{"compound": "TlSbBr6", "space_group": "C2/m", "method": "HISS", "calculated bandgap [eV]": 1.94}
{"compound": "trigonal KLiZnTe2", "space_group": "P3m1, trigonal", "method": "optB86b-vdW", "calculated bandgap [eV]": 0.75}
{"compound": "rhombohedral Ba2MgCu", "space_group": "R3m, rhombohedral", "method": "HISS", "calculated bandgap [eV]": 0.00}
{"compound": "monoclinic Ag2Ga2S3Te", "space_group": "C2, monoclinic", "system": "-3% biaxial strain in the (001) plane", "method": "HSE06 hybrid DFT", "calculated bandgap [eV]": 2.06}
{"compound": "Pt2Cd3", "space_group": "P-3m1", "method": "HSE06 hybrid DFT", "calculated bandgap [eV]": 0.00}
{"compound": "ZrAsSe", "space_group": "Immm", "method": "optB88-vdW", "calculated bandgap [eV]": 0.00}
{"compound": "monoclinic In4SSe", "space_group": "C2/m, monoclinic", "system": "+2% biaxial strain in the (001) plane", "method": "DFT-LDA", "calculated bandgap [eV]": 0.00}
{"compound": "rhombohedral Mg2BeZnS4", "space_group": "R3m, rhombohedral", "method": "r2SCAN0", "calculated bandgap [eV]": 5.02}